Simulation summary

[HSE06] O vacancy near the interface of HfO2/SiO2 on Si(001) (model 2), 1.1 Å into amorphous HfO₂ from interface 3 (the second SiO₂/HfO₂ interface), site bonded to 2 Hf + 1 Si (remark: one site in one model; includes a wider rearrangement of the stack; not converged with the cell's size; a lower structure may be missing; this method missed its lab check; includes rebonding): mass-weighted displacement ΔQ between charge states +2 and 0 = 28.0 amu^½ Å
[HSE06] oxygen vacancy (V_O) close to the interface between amorphous Al₂O₃ and amorphous SiO₂, 6.1 Å into the amorphous SiO2 from interface 1, total charge +1, reaction: among the atoms of Si-H-Si, a step that breaks Si-H and forms O-H (remark: one path at one site in one model; a more direct path may be much lower; may include a change elsewhere in the stack; more than one step, with one saddle converged; not checked against measurements): forward activation energy = 3.27 eV, reverse barrier = 1.11 eV
[HSE06 on r2SCAN geometries] Si (silicon) in No. 227, As replacing Si at a full screw dislocation, Burgers vector 1/2⟨110⟩, line along ⟨110⟩, core structure: glide set, reconstructed with a double period, one defect per 15.4 Å of line (remark: the same calculation in r2SCAN missed its lab check): dislocation binding energy for a Fermi level 0.22 eV above the valence band maximum, positive if attractive = 0.08 eV, dislocation binding energy for a Fermi level 0.95 eV above the valence band maximum, positive if attractive = 0.28 eV
[PBEsol] amorphous SiO2 with 4.1 OH per nm², band of the O-C stretch of CH3 bonded to O (mixed with the Si-O stretch of O bonded to C and Si; the higher in wavenumber of 2 such; one mode per cell) at the reacting site after the step O-H* + SiPh(OMe)3 → O-SiPh(OMe)2* + MeOH, 1.5 nm² cell (remark: not checked against measurements; one small patch, and a learned potential made the glass; the product may have lower forms): infrared intensity I⊥ (per cell, field perpendicular to the surface plane) = 26 km/mol
[r2SCAN] 4H-SiC in P63mc, Al on Si's site next to interstitial O, 4H polytype, charge +1, Cs symmetry, local vibrational mode: the 4th highest of 4, an asymmetric Si-O-Al stretch, in a phonon gap: squared amplitude of the normalized mass-weighted eigenvector on a C atom 1.97 Å from the defect Al = 0.37, fractional contribution of the defect's oxygen atom to the kinetic energy of the mode = 0.19, squared amplitude of the normalized mass-weighted eigenvector on a Si atom 1.73 Å from the defect O = 0.11, kinetic energy fraction of the mode localized on a Si atom near the defect = 0.07, squared amplitude of the normalized mass-weighted eigenvector on a C atom 1.33 Å from the defect O = 0.03
[r2SCAN] polar orthorhombic (Pca21) Hf₀.₅Zr₀.₅O₂ with Eu on 6.25% of the cation sites and compensating vacancies on 1.56% of the O sites, stress-free, one Hf₁₅Zr₁₅Eu₂O₆₃ SQS, most favourable unconstrained ferroelectric reversal path identified in a cell of 32 f.u. (remark: not checked against measurements): ferroelectric switching energy barrier = 41.0 meV per formula unit
[r2SCAN+rVV10] hydroxylated monoclinic ZrO₂(1̄11) surface (4.5 bridging OH/nm²), O atom (bonded to H and C, and to Zr of the surface; donating an H bond to O) of intact adsorbed BuOH, coverage = 0.75/nm2 (remark: a bond of the surface opens): d_O-H = 1.06 Å, d_O-C = 1.43 Å, bond length between adsorbate O and surface Zr = 2.23 Å, H···acceptor distance of the hydrogen bond donated to O = 1.45 Å, height along the surface normal, measured from the adsorbate-free slab's topmost heavy atom = 0.5 Å
[r2SCAN+rVV10] Ru(0001) with a (2×2) O adlayer at quarter-monolayer coverage in hcp hollows, band of the C-H stretch of CH2 bonded to C and Ru (the higher in wavenumber of 2 such; one mode per cell) at the reacting site after the step Pt(MeCp)Me3 → C9H15Pt* + H* (Pt(MeCp)Me3 dissociates at a C-H bond of the ring's methyl), cell area 1.0 nm² (remark: not checked against measurements; the product may have lower forms): infrared intensity I⊥ (per cell, field perpendicular to the surface plane) = 0.1 km/mol